Computed values

[DFT-PBEsol] CaAlF₆ [#225], +1.5% uniaxial strain along [111]: density of states N(E) averaged over approximately EF ± 0.2 eV = 1.376 states/eV per atom, strain energy = 0.233 meV per atom, uniaxial stress (tension positive) = 0.304 GPa
[DFT (r2SCAN)] HfZrRe₄ [#216]: cell volume per atom = 17.2 Å^3/atom
[optB88-vdW] MgNbPt2 [P4/mmm]: lowest zone-center optical phonon frequency (negative if imaginary) = 88.19 1/cm
[DFT (r2SCAN)] Rb₂H₂S [#15] (remark: doubtful): mh* (harmonic average over directions) = 3.171 mₑ
[r²SCAN+D3(BJ)] Ag₂CS₃ [#11]: lattice constant a = 3.875 angstrom, lattice parameter b = 11.23 angstrom, lattice parameter c = 5.562 angstrom, ρ_calc = 4.489 g cm⁻³, mean nearest-neighbor separation = 1.943 angstrom, ∠(a, c) of the conventional cell = 98.09 degrees
[DFT (r2SCAN)] tolovkite (IrSbS) [P213]: lowest zone-center optical phonon frequency (negative if imaginary) = 109.6 1/cm, Tr(κL)/3 at 300 K = 21.87 W/m-K, mean phonon thermal conductivity κph at 300 K, excluding phonon-isotope scattering = 22.17 W/m-K
[BLYP] AgIn₅S₄Se₄ [#111]: cell volume per atom = 31.1 Å^3/atom
[DFT-PBEsol] MoNiAl₂ [#225], +1% biaxial strain in the (001) plane: density of states N(E) averaged over approximately EF ± 0.2 eV = 0.868 states/eV per atom, ⟨vF⟩ = 3.834 10⁵ m/s, intraband plasma frequency ωp (isotropic average) = 5.535 eV, ωp (basal plane) = 5.572 eV, c-axis Drude plasma frequency = 5.458 eV, orientationally averaged ρλ figure of merit = 7.014 10⁻¹⁶ Ω m²